Calculated properties

When a surface Ru atom (bonded to 6 Al and 4 Ru, and to Cl of the adsorbate; 0.1 Å above the adsorbate-free surface's top heavy atom; one of 2 alike) beside reacted SiCl2 (split into ClSi (on Al and Ru) and Cl (on Al and Ru)) on bare RuAl(110) (coverage 1.00 per nm²) is calculated with r2SCAN ΔSCF on r2SCAN+rVV10 geometries (remark: its lab check passed, but had no case like this; other products may be lower), the core-level Ru 3d5/2 binding-energy shift (relative to the substrate's own line) is -0.02 eV, the initial-state part of the Ru 3d5/2 shift (relative to the substrate's own line) is 0.11 eV and the final-state (screening) part of the Ru 3d5/2 shift (relative to the substrate's own line) is -0.13 eV. We ran RPBE ΔSCF on r2SCAN+rVV10 geometries on a Ru atom (bonded to 4 O, and to Ru of the surface) of intact adsorbed RuO4 on clean Ru(0001) surface (coverage 0.99 per nm²) (remark: not checked against measurements; partly dissociated, with a bond stretched by over 18%; at best metastable, as a reacted form is lower; less sure for a transition metal in a compound) and found that its core-level Ru 3d5/2 binding-energy shift (relative to Ru bonded to 4 O in gaseous RuO4, after adding the adsorbate-free surface's work function) is -8.82 eV.